Computed values

Task: estimate the r2SCAN+rVV10 with HSE06 band edges result for a film of Pd(111) on Si₃N₄(10−10) (β-silicon nitride structure).
Answer: Schottky barrier to the conduction band 3.96 eV

Q: What does r2SCAN meta-GGA give for a Tl₃Al electrode on amorphous ZrO₂ (remark: a learned potential made the glass)?
A: The work function Φ of the detached electrode is 3.836 eV and the unrelaxed W_sep is 0.827 J m⁻².

Q: What does r2SCAN+rVV10 with HSE06 band edges give for Sr₃Sn₂O₇(100) (Cmcm) covered by SrZrO₃(100) (Pm-3m)?
A: The valence-band edge of SrZrO₃ above that of Sr₃Sn₂O₇ is 0.54 eV and the conduction-band edge of SrZrO₃ above that of Sr₃Sn₂O₇ is 1.26 eV.

Q: What does HSE06 + spin-orbit coupling give for GaSb/AlP0.0625Sb0.9375 on GaSb(001)?
A: The conduction-band edge of AlP₀.₀₆₂₅Sb₀.₉₃₇₅ above that of GaSb is 0.401 eV, the valence-band edge of GaSb above that of AlP₀.₀₆₂₅Sb₀.₉₃₇₅ is 0.501 eV, the calculated band gap E_g of GaSb is 0.589 eV and the calculated band gap E_g of AlP₀.₀₆₂₅Sb₀.₉₃₇₅ is 1.491 eV.

Task: estimate the r2SCAN meta-GGA result for S_Si substitutional impurity at the NiSi(100)∥Si(111) interface (0.65×10¹⁴ atoms/cm²) (remark: an idealized interface; this method failed its lab check).
Answer: change in n-type Schottky barrier height (doped − undoped) -0.01 eV

Task: estimate the r2SCAN+rVV10 result for a film of Co(0001) on SnO(001) (litharge type).
Answer: equilibrium interfacial distance d_0 2.33 Å

Task: estimate the r2SCAN+rVV10 result for CdSe(100) (F-43m) covered by InAs(100) (F-43m), lattice match 3 (remark: this method missed its lab check).
Answer: conduction-band edge of InAs above that of CdSe -0.44 eV

Q: What does HSE06 + spin-orbit coupling give for the junction between HgMgS (Hg fraction 0.25) and ZnCdSe (Zn fraction 0.875) grown on GaAs(001)?
A: The conduction-band edge of Zn₀.₈₇₅Cd₀.₁₂₅Se above that of Hg₀.₂₅Mg₀.₇₅S is 0.240 eV, the valence-band edge of Hg₀.₂₅Mg₀.₇₅S above that of Zn₀.₈₇₅Cd₀.₁₂₅Se is -0.981 eV, the calculated band gap E_g of Hg₀.₂₅Mg₀.₇₅S is 2.880 eV and the calculated band gap E_g of Zn₀.₈₇₅Cd₀.₁₂₅Se is 2.139 eV.

Task: estimate the r2SCAN+rVV10 result for a film of LaSb(100) (Fm-3m) on NdOBr(001) (P4/nmm).
Answer: minimum distance across the interface d_min 3.65 Å and interface dipole (ID) 0.18 eV

Task: estimate the r2SCAN+rVV10 result for Fd-3m La2Hf2O7(110) on Im-3m W(110) (remark: this method missed its lab check).
Answer: film-normal component of the film material's bulk static dielectric tensor 24.9 and bulk high-frequency dielectric constant of the film material along the film normal 4.33

Task: estimate the r2SCAN+rVV10 result for a film of MgB₇(010) (Imma) on AgBr(100) (Fm-3m).
Answer: interfacial work of separation 1.65 J m⁻², minimum distance across the interface d_min 2.09 Å and interface dipole (ID) -1.04 eV

Task: estimate the r2SCAN with hybrid band edges result for amorphous Ga0.9Ca0.1O1.45 on GaN (remark: a learned potential made the glass; this method failed a lab check: barrier for electrons).
Answer: conduction-band edge of Ga₀.₉Ca₀.₁O₁.₄₅ above that of GaN 0.404 eV

Q: What does r2SCAN+rVV10 with HSE06 band edges give for I4122 CdAs2(100) on I4/mcm SrS2(100)?
A: The valence-band edge of CdAs₂ above that of SrS₂ is 0.20 eV and the conduction-band edge of CdAs₂ above that of SrS₂ is -1.27 eV.

Q: What does r2SCAN+rVV10 give for a film of Gd₂O₃(110) (Ia-3) on GdAlO₃(001) (Pnma)?
A: The interfacial work of separation is 2.06 J m⁻², the minimum distance across the interface d_min is 2.19 Å and the interface dipole (ID) is -2.26 eV.

Q: What does r2SCAN+rVV10 with HSE06 band edges give for Pm-3m ErMg(110) on I-42d ZnSnSb2(110) (remark: this method failed a lab check: a barrier's change between two metals on one substrate; 4f levels left out)?
A: The Schottky barrier to the conduction band is 0.20 eV and the Schottky barrier to the valence band is 0.16 eV.

Q: What does r2SCAN with HSE06 band edges give for a crystalline Ti₃WC₄ electrode on amorphous HfO₂, with 4.5 interfacial O atoms per nm² (remark: a learned potential made the glass; doubtful)?
A: The Schottky barrier to the valence band is 4.285 eV.